Calculations on the reaction RhI(CO)3(g) + e⁻ → Rh(CO)3⁻(g) + I(g) with r²SCAN-D4//ωB97X-D3(BJ) (remark: not checked against measurements) yield a thermochemical threshold energy at 0 K of 0.18 eV.
Calculations on a free-standing (112) film of 6 cation layers cut from tetragonal (P42/nmc) ZrO2 (indexed on a 3.6 × 3.6 × 5.2 Å cell, bare, held to its symmetry) with r²SCAN on r²SCAN+rVV10 geometries (remark: not checked against measurements) yield an energy of the crystal that it was cut from relative to the bulk monoclinic (P21/c) phase of 79.8 meV per cation.
Calculations on an intermediate of the gas-phase protolysis Si(CH3)3(N(CH3)2) + HI → SiI(CH3)3 + HN(CH3)2 (singlet, of the bonds that change in the reaction only the original Si-N and the new H-N are present) with ωB97X-D3(BJ) yield a Si-N distance (bond that the reaction breaks) of 1.85 Å, a Si-N Mayer bond order (bond that the reaction breaks) of 0.80, a H-I distance (bond that the reaction breaks) of 2.17 Å, a H-I Mayer bond order (bond that the reaction breaks) of 0.53, a Si-I distance (bond that the reaction forms) of 4.08 Å and a Si-I Mayer bond order (bond that the reaction forms) of 0.04.
With ωB97M-V//ωB97X-D3(BJ), we obtain for the gas-phase reaction MoF6 + cyclo[CH2SiH2CH2SiH2] → Mo(CH2SiH2CH2SiH2F)F5 (second reactant: a molecular model of a carbosilane ring of two Si; surface modeled: a low-k organosilicate) (remark: not checked against measurements) an activation enthalpy at 298 K (from separated reactants, singlet path) of 121.8 kJ/mol.
Calculations on the reaction O-H* + HfCpCl3 → O-Hf(C5H5)Cl2* + HCl (HfCpCl3 = trichloro(cyclopentadienyl)hafnium) at a full inhibitor layer of bis(dimethylamino)dimethylsilane (bound by SiMe2(NMe2)2 + H* → SiC4H12N* + C2H7N; 2.1 per nm²) on amorphous SiO2 surface bearing 4.1 OH groups per nm² (in-plane cell area 1.45 nm², pressure of the gas 10 Pa) with transition-state theory on rev-vdW-DF2//r²SCAN+rVV10 (remark: not checked against measurements; one patch of a glass that a learned potential made; the slab has a lower form; with estimated vibrations) yield a Arrhenius activation energy of the reaction from the adsorbed state (250 °C) of 1.09 eV, a log10 of the rate constant of the reaction from the adsorbed state in s⁻¹ (250 °C) of 0.8, a log10 of the reverse rate constant in s⁻¹ (250 °C) of 11.0 and a log10 of the reaction probability per collision (250 °C) of -11.2.
With RPBE, we obtain for a F interstitial defect (F_{i}) in nickel in Fm-3m (FM, lowest-energy site, F coordinated by 4 Ni) a Bader charge of F of -0.69 e, a Bader volume of F of 7.7 Å³, a magnetic moment of F of 0.10 μB and a change in total magnetic moment from the perfect crystal of 0.4 μB.
Calculations on a free-standing (-111) slab of monoclinic (P21/c) Hf0.5Zr0.5O2 with 5 cation layers (alternating Hf/Zr layers, coverage of 1 H2O per 44 Å² surface cell on each side) with one-shot HSE06 on r²SCAN+rVV10 orbitals and geometries (remark: not checked against measurements) yield an energy relative to the bulk monoclinic (P21/c) phase and free H2O at 0 K of 167.9 meV per cation.
With ωB97M-V//r²SCAN+rVV10, we obtain for the etch reaction MnCl2(s) + TMEDA(g) → MnCl2(TMEDA)(g) (TMEDA = tetramethylethylenediamine) of bulk MnCl2 in R-3m (remark: only r2SCAN+rVV10 has a lab check's verdict) an overall reaction energy per atom removed of 0.30 eV.
With rev-vdW-DF2//r²SCAN+rVV10, we obtain for HfCl4 adsorbed on a full inhibitor layer of 1-hexyne (bound by BuCCH → C6H9* + ½ H2; 6.3 per nm²), less one molecule per cell, on bare Ru(0001) slab (surface cell area 1.57 nm²) (remark: not checked against measurements) a molecular adsorption energy (negative if bound) of -0.32 eV.
Calculations on interstitial C at the asymmetric 52.2° grain boundary (3 -4 0)/(2 -11 10) (Σ75) in CsCl-type NiAl (site ranked 2 of 108 from the most stable by a learned potential, 0.81 solute atoms per nm²) with RPBE (remark: not checked against measurements; may depend on the cell's size) yield a segregation energy from its most stable site in bulk NiAl (negative if bound) of -1.50 eV.
With transition-state theory on rev-vdW-DF2//r²SCAN+rVV10, we obtain for the reaction P (second layer) + Si (top layer) → P (top layer) + Si (second layer) (direct exchange between the top two layers; the two bonded atoms swap places directly, with no adatom or vacancy to help) on clean Si(001)-2x1 (2.36 nm² supercell) (remark: not checked against measurements; a bare dimer is flat rather than buckled in some state; its electronic state is in doubt) a log10 of the rate constant of crossing the barrier in s⁻¹ (400 °C) of 3.5, a log10 of the rate constant of crossing the barrier in s⁻¹ (600 °C) of 5.8, a log10 of the rate constant of crossing the barrier in s⁻¹ (800 °C) of 7.2 and a log10 of the rate constant of crossing the barrier in s⁻¹ (1000 °C) of 8.2.
Calculations on a C atom (bonded to 3 H and C; one of 2 alike) of intact adsorbed iPrOH on Mo(110) (clean surface) (θ = 0.89 nm⁻²) with r²SCAN ΔSCF on r²SCAN+rVV10 geometries (remark: not checked against measurements; the hole is probably overscreened in this small cell) yield a core-level C 1s binding-energy shift (relative to C bonded to 3 H and C in gaseous iPrOH, after adding the adsorbate-free surface's work function) of -0.37 eV and a final-state (screening) part of the C 1s shift (relative to C bonded to 3 H and C in gaseous iPrOH, after adding the adsorbate-free surface's work function) of -1.96 eV.
Calculations on the band of the Ge-H stretch of GeH bonded to three Ge (one mode per cell) at the reacting site after the step Si2H6(g) → Si2H5* + H* (at neighbouring atoms of two dimers in one row (bare Ge and bare Ge)) on (2×1) reconstruction of clean Ge(001) (2.6 nm² surface cell) with rev-vdW-DF2 (remark: the product may have lower forms) yield a harmonic wavenumber of 1922 cm-1.
Calculations on the gas-phase fragmentation of the rearranged CHBr3⁺ cation to Br⁺ and neutral CHBr2 with ωB97M-V//ωB97X-D3(BJ) (remark: not checked against measurements) yield a dissociation energy at 0 K of 4.10 eV.
With CCSD(T)//PBE0-D3(BJ), we obtain for the gas-phase reaction Al(CH3CH(CH2)CH3)Cl2 → AlCl2 + CH3CH(CH2)CH3 (remark: not checked against measurements) a reaction enthalpy at 298 K of 334.4 kJ/mol.
Calculations on Zr on Y's site in YAG (Y3Al5O12) in Ia-3d with r²SCAN with HSE06 band edges (remark: less sure for a partly filled d or f shell; a charge may not be stable; the carriers may be the host's own; the host's gap may be too narrow; this method missed its lab check) yield a transition level above valence band (0/-1) of 6.16 eV and a transition level below conduction band (0/-1) of 0.10 eV.
With r²SCAN on r²SCAN+rVV10 geometries, we obtain for the adsorbed product of the step EtSH → SEt* + H* (EtSH dissociates at a bond to H) on Cu(111) (clean surface) (θ = 1.14 nm⁻²) (remark: the product may have lower forms) a work function with the adsorbate of 4.31 eV.
With B3LYP-D4/C-PCM with no outer waters, we obtain for the RuF2(OH)4²⁻ ion in water solution (octahedral structure, 2S + 1 = 3) a highest harmonic wavenumber of 3768 cm-1.
Calculations on calcium- and silicon-codoped wurtzite GaN, with 16.7% and 16.7% of cation sites occupied, respectively (zero external stress, single Ga32Ca8Si8N48 SQS cell, concerted ferroelectric switching via layered hexagonal geometry) with r²SCAN+rVV10 (remark: not checked against measurements) yield a switching barrier of 415.7 meV per formula unit, an energy of the reversed state relative to the start, with the dopants left in place of -2.2 meV per formula unit and a spontaneous polarization (half the charge switched along c) of 127.5 μC/cm².
With RPBE//rev-vdW-DF2, we obtain for the reaction Rh(acac)3(g) + 24 H2O(g) → Rh(s) + 15 CO2(g) + 69/2 H2(g) (acac: acetylacetonate) (remark: this method missed its lab check, putting depositions too far uphill) an electronic reaction energy of 10.63 eV, a reaction free energy with each gas at 1 bar (200 °C) of -8.85 eV, a reaction free energy with each gas at 1 bar (300 °C) of -11.59 eV and a reaction free energy with each gas at 1 bar (400 °C) of -14.42 eV.
Calculations on an interstitial lithium impurity in amorphous hydrogenated carbon (a-C:H, 36% H) (q = +1, cell-to-cell mean) with RPA on r²SCAN's orbitals (remark: not checked against measurements; the glass is a bond-switching model; from 1 of 2 cells) yield a change from r2SCAN in the barrier to migrate 10 Å from its lowest site of -0.01 eV.
Calculations on an O atom (bonded to 2 In and 1 Ga; 2.37 Å from the defect) at interstitial H (charge +1; as a hydroxyl; nearest metals Ga at 2.4 Å, Zn at 2.6 Å, Ga at 3.2 Å, In at 3.2 Å and Ga at 3.4 Å) in low-density amorphous InGaZnO4 (4.75 g/cm³) with LAK on r²SCAN geometries (remark: such values missed their lab check; a learned potential made the glass; includes a lasting rearrangement of the glass; the sign means little, as η is near 1) yield a quadrupole coupling C_Q of ¹⁷O of 3.88 MHz.
With scalar-relativistic PBE0, we obtain for an isolated pair of neutral As and Zr atoms (lowest electronic state found, relative to the separate atoms) (remark: not checked against measurements) an interaction energy (2.2 Å apart) of -3.255 eV.
Calculations on an SnS-type monolayer of SnTe (at +2% biaxial strain, relaxed from a polar start) with r2SCAN (remark: not checked against measurements) yield a lattice constant along the armchair axis of 4.783 Å, a lattice constant along the zigzag axis of 4.595 Å, a thickness between its outer atomic planes of 2.93 Å, a polar displacement of the metals along the armchair axis of 0.376 Å, an in-plane 2D polarization of 295 pC/m and an effective charge of a metal atom over its polar displacement of 5.4 e.